Calculated properties

compound; symmetry; case; measured; theory; remark; result
BeAs2; C2/c; -0.8% biaxial strain in the (001) plane; -; TPSSh; -; calculated Eg (direct) 1.013 eV
TeSeO₄; Ima2, No. 46; -; -; DD-r²SCANH; -; calculated Eg (direct) 4.946 eV
Sr₂Mg₂SiGe; Pmc2₁, No. 26; on the lattice of Ba2Mg2SiGe; -; B3LYP; -; "energy at which optical absorption first reaches 10 per micrometre 1.855 eV; reflectance R at λ = 589 nm 48.91 %; n(589 nm) 5.367; extinction coefficient at 589 nm 1.219; n(193 nm) 0.872; extinction coefficient at 193 nm 1.933"
RbKNaSb; P63mc; -; -; r2SCAN; -; heat of formation -0.57 eV/atom
Ir₄CuAuZn₆; C2/m, No. 12; Immm order; -; vdW-DF2; -; density of states within about 0.4 eV of the Fermi energy 0.258 states/eV per atom
CsCrSO6; P312; spins parallel; -; HSE06; -; maximum local spin moment 1.216 μB
SrCr4Se8; R-3m; no spin; -; PBEsol; -; "density of states within about 0.4 eV of the Fermi energy 1.242 states/eV per atom; energy difference ΔE relative to the ferromagnetically initialised solution 576.0 meV per Cr atom"
IrCo₂PdSi₄; Pmmm, No. 47; -; -; PBEsol; -; heat of formation -0.37 eV/atom
Cs2NaVI6; P-3m1; -; -; PBEsol; -; lowest zone-center optical phonon frequency (negative if imaginary) 24.31 1/cm
Hf₂TaZrS₈; P3m1, No. 156; -; -; rSCAN; -; density of states within about 0.4 eV of the Fermi energy 0.245 states/eV per atom
dimanganese trisulfide; R3̄c, No. 167; -1.5% biaxial strain in the (0001) plane; -; HSE06; -; net magnetic moment μ 0.00 μB per atom
ScInGaAlSe₆; R3, No. 146; -; -; SevenNet-0+D3(BJ) (machine-learned potential); -; "C44 7.92 GPa; Poisson's ratio (Voigt–Reuss–Hill average) 0.390; aggregate compressional wave velocity VP 3.151 km s⁻¹; polycrystalline transverse sound velocity 1.339 km s⁻¹; ΘD (elastic) 158.6 K"
C4H10N2O4; Pccn; -; -; HSE06+D3(BJ); -; calculated band gap 7.02 eV
Bi2FeScO6; P4/mmm; -; -; OFR2; -; calculated band gap 0.00 eV
Zr₂TiAg₃; P4/mmm, No. 123; -; -; r2SCAN; doubtful; net magnetic moment μ 0.20 μB per atom
HfZr₂SiC₄; P3m1, No. 156; at 5 GPa; -; HSE06; -; "length of lattice vector a 3.417 Å; lattice constant c 11.30 Å; density 6.353 g cm⁻³; average nearest-neighbour interatomic distance 2.050 Å; d_min(Hf–first shell) 2.109 Å; distance from Hf to its farthest first-shell neighbor 2.179 Å"
IrPb₂; Fm3̄m, No. 225; -; -; RPA@r²SCAN; -; heat of formation 0.13 eV/atom
Pb₃HfTi₂O₉; Pm, No. 6; -; -; r2SCAN; -; volume per atom 13.2 Å³/atom
Ag; Im-3m; +1.2% uniaxial strain along [001]; unstrained Ag (Fm-3m): band gap = 0 eV (a metal, no gap); r²SCAN+D3(BJ); -; calculated band gap 0.00 eV
indium(II) selenide; -; 2D slab; -; PBEsol; -; electron affinity 4.37 eV
Ru₂Co₃Ni₂; R3m, No. 160; -; -; SevenNet-0 (machine-learned potential); not the ground state; "modulus of rigidity (Hill average) 45.22 GPa; aggregate Young's modulus Y (VRH) 126.9 GPa; C11 302.5 GPa; C12 196.2 GPa; C13 161.5 GPa; C33 320.9 GPa"
Al₈Sn; I4/mmm, No. 139; -; -; PBEsol; -; bulk modulus B 74 GPa
Zn2GeVP4; I-4; -; -; r2SCAN; -; volume per atom 20.0 Å³/atom
In₄GaP₄Sb; Imm2, No. 44; -; -; r2SCAN; -; bulk modulus B 65 GPa